Simulation summary

Si, In–In complex (In_Si–In_Si), charge -1, spin 1/2, about D3d symmetry, nucleus: Si with 4 Si at 2.34 to 2.37 Å, 3.71 Å from the atom with the most spin, mean of 6 alike
functional: HSE06 hybrid DFT
Voronoi spin population of the atom: 0.026 electrons
site-projected net spin of s character (PAW sphere): 0.002 electrons
p contribution to the site's PAW-sphere spin magnetisation: 0.008 electrons
atomic d spin population ρd (PAW sphere): 0.002 electrons

4H-SiC in P63mc, vacancy of Si next to interstitial F, 4H polytype, charge -2, spin 1/2, on the quasi-cubic site of Si, about Cs symmetry, nucleus: C with 4 Si at 1.87 to 1.90 Å, 2.94 Å from the atom with the most spin, mean of 2 alike
functional: r²SCAN on HSE06 geometries
Voronoi spin population of the atom: 0.011 electrons

monoclinic HfO2, hafnium–oxygen divacancy (v_Hf–v_O), charge -3, spin 1/2, on the O site with 3 Hf at a mean 2.08 Å, about C1 symmetry, nucleus: Hf with 6 O at 2.04 to 2.24 Å, 3.38 Å from the atom with the most spin
functional: r²SCAN on HSE06 geometries
Voronoi spin population of the atom: 0.278 electrons

beta-Si3N4 in P63/m, B on Si's site next to O on N's site, charge -1, spin 1/2, on the N site with 3 Si at a mean 1.74 Å, about C1 symmetry, nucleus: Si with 4 N at 1.71 to 1.80 Å and 1 B at 2.27 Å, 2.27 Å from the atom with the most spin
functional: r²SCAN on HSE06 geometries
remark: this charge is never the stable one
Voronoi spin population of the atom: 0.109 electrons